DFT results

[DFT (LDA)] ordered InP0.8Sb0.2, (010) thin film, about 11 Å thick ({110} on the underlying cubic axes), with As for the outermost P: ionization potential = 4.71 eV
[hybrid DFT (HSE06)] Ba2CaS3 [Immm], (001) face, 13.0 Å film: ionization potential = 4.17 eV
[r²SCAN+D3(BJ)] ordered Hf0.5Ti0.5S2 [C2/m], 2D form, 4 layers: ionization potential = 6.39 eV
[DFT-PBEsol] Cu2CdSiS2Se2 [Fmm2], (110) surface, 8.3 Å film: ionization potential = 5.48 eV
[DFT (LDA)] ordered InP0.5As0.5 [Cm], (010) face, 8.5 Å film: ionization potential = 5.19 eV
[r²SCAN+rVV10] Ba2MnB2O6 [C2/m], (100) surface, 12.5 Å film (remark: not the ground state): ionization potential = 2.72 eV
[DFT (LDA)] HfGeN2O [Cc], (010) surface, 12.3 Å film: ionization potential = 4.89 eV
[DFT-PBEsol] strontium peroxide [Immm], (100) face, 10.5 Å film: ionization potential = 3.20 eV
[HSE03] NiTa2F12 [P-1], 2D form, 2 layers: ionization potential = 10.14 eV
[HISS+SOC] Rb3Cd2Cl7 [I4/mmm], (100) face, 7.8 Å film: ionization potential = 7.30 eV
[DFT-PBEsol] Hf3Zr2S9Te, sheet (remark: doubtful): ionization potential = 5.19 eV
[DFT (LDA)] Ga5NAs4 [Imm2], (100) face, 7.7 Å film: ionization potential = 5.33 eV
[rVV10] Mo2SSeTe2 [Cm], 2D form, 3 layers (remark: doubtful): ionization potential = 5.14 eV
[HSE06+D3] HfPt3Se8 [C2/m], 2D form, 2 layers: ionization potential = 5.76 eV
[N12] RbAlS2 [Ama2], (110) face, 10.5 Å film: ionization potential = 5.17 eV
[revTPSS] ordered Hg0.5Mg0.5Te [R3m], (11-20) face, 9.2 Å film: ionization potential = 5.43 eV
[DFT (LDA)] Mg2CdZnO4 [P3m1], (11-20) face, 5.0 Å film: ionization potential = 5.74 eV
[HISS] strontium pyrovanadate, (110) thin film, about 12 Å thick (on the ordered crystal's own axes), with S for the outermost O: ionization potential = 7.57 eV
[hybrid DFT (HSE06)] CoTeI, 2D form: ionization potential = 5.33 eV
[DFT (r2SCAN)] Sr2OPo [P4/nmm], (100) surface, 9.6 Å film: ionization potential = 3.73 eV
[DFT (LDA)] ordered Hg0.6Zn0.4Te [R3m], (11-20) face, 9.0 Å film: ionization potential = 5.26 eV
[DFT-PBEsol] osmium ditelluride [Pnnm], (010) face, 6.4 Å film: ionization potential = 4.81 eV
[hybrid DFT (HSE06)] Fr2TaOCl5 [I4mm], (100) face, 3.5 Å film: ionization potential = 7.28 eV
[DFT-PBEsol] dibarium silicide [Pnma], (010) face, 13.2 Å film: ionization potential = 2.34 eV